Calculated properties

PBEsol on HSE06 geometries predicts that a C–C defect pair (CO–CO) in α-alumina (R-3c) (charge +1, spin 1/2, about C1 symmetry, nucleus: Al with 3 O at 1.74 to 1.80 Å and 2 C at 2.02 to 2.06 Å, 2.02 Å from the atom with the most spin) has a quadrupole coupling eQVzz/h of ²⁷Al of -9.24 MHz and a net spin on the atom (in its Voronoi cell) of 0.016 electrons.
r²SCAN on HSE06 geometries predicts that Os incorporated on the Al sublattice (OsAl) in aluminum nitride (charge +2, spin 1/2, about Cs symmetry, nucleus: Al with 4 N at 1.86 to 1.95 Å, 3.24 Å from the atom with the most spin, mean of 2 alike) has a quadrupole coupling eQVzz/h of ²⁷Al of 6.75 MHz and a net spin on the atom (in its Voronoi cell) of 0.004 electrons.